First-principles data

delta-molybdenum mononitride (P63mc) was studied in vdW-DF-C09, where its D(E) averaged from about 0.4 eV below to about 0.4 eV above E_F equals 0.405 states/eV per atom. Within DFT (PBEsol), a neutral Sn vacancy (site 2 of 4) in tin carbide (R3m) (32 atoms per supercell) is found to have a D(E) averaged from about 0.4 eV below to about 0.4 eV above E_F of 0.123 states/eV per atom. AlC3Ti2W2 (P3m1) was studied in DFT (PBEsol), where its D(E) averaged from about 0.4 eV below to about 0.4 eV above E_F equals 0.292 states/eV per atom. A neutral Ti vacancy in HfN3TiZr (P3m1) (24 atoms per supercell) was studied in optB88-vdW, where its D(E) averaged from about 0.4 eV below to about 0.4 eV above E_F equals 0.305 states/eV per atom. The (001) facet of silicon-II (7.9 Å thick layer) was studied in BLYP, where its D(E) averaged from about 0.4 eV below to about 0.4 eV above E_F equals 0.409 states/eV per atom. A neutral W-on-Nb antisite in Co4NbW (F-43m) (24 atoms per supercell) was studied in DFT (PBEsol), where its D(E) averaged from about 0.4 eV below to about 0.4 eV above E_F equals 1.557 states/eV per atom, its degree of spin polarisation around E_F equals -4.74 % and its maximum spin magnetic moment on a single atom equals 0.198 μB. Within DFT (PBEsol), a substitutional Al impurity at the Si site (site 3 of 5) in ordered W0.6Mo0.4Si2 (C2/m) (with 10% aluminum) is found to have a D(E) averaged from about 0.4 eV below to about 0.4 eV above E_F of 0.209 states/eV per atom. Al6IrNi2PtRh2 (I4mm) was studied in DFT (PBE) (remark: doubtful: the average over energy may be far from the value at the Fermi level itself, and can even change the other way), where its D(E) averaged from about 0.4 eV below to about 0.4 eV above E_F equals 0.380 states/eV per atom. Within PBE+D3(BJ), a substitutional Cu impurity at the Sn site in alpha-tin monoxide (P4/nmm) (biaxial ε_∥ = -0.75% on (001), doping level 1/16) is found to have a D(E) averaged from about 0.4 eV below to about 0.4 eV above E_F of 0.110 states/eV per atom, a degree of spin polarisation around E_F of -38.78 %, a net spin magnetisation per cell of 0.803 μB and a maximum spin magnetic moment on a single atom of 0.472 μB. Within r2SCAN meta-GGA, Pb substituting for Mg in MgLa6Al (P4/mmm) (1 in 4) is found to have a D(E) averaged from about 0.4 eV below to about 0.4 eV above E_F of 1.228 states/eV per atom. Within rev-vdW-DF2, SnGeSe4 (P2/m) (under +1.5% of biaxial strain in the (100) plane ({0001} on the underlying hexagonal axes)) is found to have a D(E) averaged from about 0.4 eV below to about 0.4 eV above E_F of 0.277 states/eV per atom. Within DFT (PBEsol), a neutral Ru vacancy in RuSc (R-3m) (biaxially strained by +2% in the (111) plane, cell of 32 atoms) is found to have a D(E) averaged from about 0.4 eV below to about 0.4 eV above E_F of 0.851 states/eV per atom. Within r2SCAN meta-GGA, a substitutional Ge impurity at the Si site (site 1 of 2) in palladium silicide (P-62m) (with 16.7% germanium) is found to have a D(E) averaged from about 0.4 eV below to about 0.4 eV above E_F of 0.219 states/eV per atom. Within DFT-LDA, a substitutional Ga impurity at the Si site (next to 6 Co, 1 Pd and 6 Si) in Co3PdSi4 (R3) (with 6.25% gallium) is found to have a D(E) averaged from about 0.4 eV below to about 0.4 eV above E_F of 0.324 states/eV per atom. A neutral Co vacancy in a sheet of Br2CoCrS2 (36 atoms per supercell) was studied in DFT (PBE), where its D(E) averaged from about 0.4 eV below to about 0.4 eV above E_F equals 0.432 states/eV per atom, its degree of spin polarisation around E_F equals 37.18 % and its maximum spin magnetic moment on a single atom equals 2.976 μB. A neutral Al vacancy (site 2 of 2) in hexagonal Laves phase zirconium dialuminide (36 atoms per supercell) was studied in DFT (PBEsol), where its D(E) averaged from about 0.4 eV below to about 0.4 eV above E_F equals 0.513 states/eV per atom. Within DFT (PBE), a neutral Zr vacancy in rock-salt ZrN (Fm-3m) (32-atom cell) is found to have a D(E) averaged from about 0.4 eV below to about 0.4 eV above E_F of 0.328 states/eV per atom. rock-salt ThN (Fm-3m) was studied in r²SCAN+SOC, where its D(E) averaged from about 0.4 eV below to about 0.4 eV above E_F equals 0.443 states/eV per atom. Within DFT (PBEsol), HfTiN2 (Pmmn) is found to have a D(E) averaged from about 0.4 eV below to about 0.4 eV above E_F of 0.350 states/eV per atom. Cu substituting for Li in Li3Ag (P63/mmc) (1 in 18) was studied in DFT (PBEsol), where its D(E) averaged from about 0.4 eV below to about 0.4 eV above E_F equals 0.337 states/eV per atom. HgLiTe (Pnma) was studied in DFT (PBEsol), where its D(E) averaged from about 0.4 eV below to about 0.4 eV above E_F equals 0.288 states/eV per atom. A15 AuNb3 was studied in r2SCAN meta-GGA, where its D(E) averaged from about 0.4 eV below to about 0.4 eV above E_F equals 1.137 states/eV per atom. A substitutional Si impurity at the In site (site 2 of 2) in AsGa2In2Sb3 (R3m) (1/8 substitution) was studied in r2SCAN meta-GGA, where its D(E) averaged from about 0.4 eV below to about 0.4 eV above E_F equals 0.095 states/eV per atom. A substitutional Zn impurity at the Fe site in FeLaSi (P4/nmm) (1/8 substitution) was studied in DFT (PBE), where its D(E) averaged from about 0.4 eV below to about 0.4 eV above E_F equals 0.761 states/eV per atom.